First-principles data

When Pb(Ga) in GaFeHf4 (#124) (1 out of 4) is calculated with DFT (LDA), the DOS near EF (about ±0.4 eV) is 1.081 states/eV per atom.
When a neutral H interstitial in Ba2Ru3O10 (P-1) (30-atom cell) is calculated with r2SCAN+D3(BJ), the DOS near EF (about ±0.4 eV) is 0.515 states/eV per atom.
We ran DFT-HSE06 on Al2Ni(100) surface (#139) (slab thickness = 4.0 Å) and found that its vacuum work function is 4.38 eV.
We ran DFT-PBEsol on Cl(O) in TaFeRa2O6 (#225) (1 out of 24) (remark: not the ground state) and found that its net spin magnetisation per cell is 19 Bohr magnetons and its maximum site-projected spin moment is 3.747 Bohr magnetons.
We ran PET-OMat-S (machine-learned potential) on Nb2Ta4C5 (#12) and found that its G_VRH is 150.4 GPa, its Young's modulus (Voigt–Reuss–Hill average) is 376.6 GPa, its Hill-averaged Poisson ratio is 0.252, its aggregate compressional wave velocity VP is 6.155 km s⁻¹, its isotropic aggregate VS is 3.545 km s⁻¹ and its Debye temperature from elastic constants is 508.7 K.
When ZnCo3(11-20) surface (#166) (slab thickness = 6.3 Å) is calculated with DFT-r2SCAN, the vacuum work function is 4.27 eV.
When neutral V(Pt) in PtCuCaO4 (#74) (28-atom supercell) is calculated with PBEsol+DMFT, the largest local d moment surviving at long times in the paramagnet is 0.227 Bohr magnetons and the instantaneous d-shell moment (maximum over sites) is 0.801 Bohr magnetons.
We ran optPBE-vdW on Ga3B2NP4(11-20) surface (#160) (slab thickness = 6.9 Å) and found that its computed energy gap is 0.96 eV.
When the (101) surface of ScTi2Ru3 (P4/mmm) (11.7 Å film) is calculated with HISS, the computed energy gap is 0.00 eV.
We ran r2SCAN+D3(BJ) on ReNbS4 (#2) and found that its lattice parameter a is 6.350 Å, its b-axis lattice constant is 6.560 Å and its cell parameter along the c axis is 6.594 Å.
We ran DFT-HSE06 on the (100) surface of BaRu2Ge2 (Fddd) (6.3 Å film) and found that its vacuum work function is 3.80 eV.
We ran DFT-HSE06 on Cu substituting for Zn in MgHg2Zn2Se5 (I-4m2) (1 in 10) (remark: doubtful: it includes the strain energy of another functional's geometry) and found that its ΔE_sub is 1.82 eV.
When UPS(100) surface (#129) (slab thickness = 5.6 Å) is calculated with DFT-PBEsol, the mean nearest-neighbor separation is 2.593 Å, the separation of the film's two opposite outermost atomic planes is 3.776 Å and the shortest interatomic distance d_min is 2.513 Å.
When CrMo2WN4 (#187) is calculated with r2SCAN+rVV10, the DOS near EF (about ±0.4 eV) is 0.513 states/eV per atom.
We ran r2SCAN+SOC on Zr substituting for Al in AlB2 (P6/mmm) (1 in 18) (remark: doubtful) and found that its ΔE_sub is -1.90 eV.
When Sn2S3Se (C2/m) is calculated with PET-MAD-S 1.6+D3(BJ) (machine-learned potential), the atomic volume is 23.8 Å³/atom.
When Mo4Co3 (P6/mmm) is calculated with DFT-HSE06, the C33 is 624.3 GPa, the C44 is 129.1 GPa and the Hill-averaged Poisson ratio is 0.372.
We ran DFT-PBEsol on neutral V(Ag) (site 1 of 5) in Ag15Pt (#187) (in the silver-rich limit, using a cell of 32 atoms) and found that its defect formation enthalpy ΔHf is 0.81 eV.
When CsCl-type AuSc is calculated with r2SCAN+SOC, the DOS near EF (about ±0.4 eV) is 0.706 states/eV per atom.
When Cu(Au) (site 2 of 3) in Al3AgAu4Ca2 (#21) (1 out of 12) is calculated with r2SCAN+SOC, the DOS near EF (about ±0.4 eV) is 0.388 states/eV per atom.
When InAgAu(110) surface (#107) (slab thickness = 10.1 Å) is calculated with DFT-PBEsol, the specific surface energy is 0.57 J/m2.
When Ga3Pd2Mg2(001) surface (#12) (slab thickness = 12.4 Å) is calculated with DFT-HSE06 (remark: doubtful), the DOS near EF (about ±0.2 eV) is 0.284 states/eV per atom.
When C substituting for B (site 6 of 8) in Fe5Co3B8 (Pmm2) (6.25% C) is calculated with DFT-PBEsol, the lattice parameter a is 2.814 Å, the b-axis lattice constant is 3.001 Å, the cell parameter along the c axis is 14.44 Å, the average distance from the dopant site to its 2 nearest neighbors is 1.837 Å and the per-atom volume change ΔV/V0 is -0.483 %.
When ZnSe(11-20) surface (#160) (slab thickness = 8.0 Å) is calculated with DFT (LDA) (remark: doubtful: it includes the strain energy of another functional's geometry), the specific surface energy is 0.53 J/m2. In experiments on ZnSe (F-43m), the surface energy is 0.6 J/m² ((110) face, fracture energy, fracture experiments).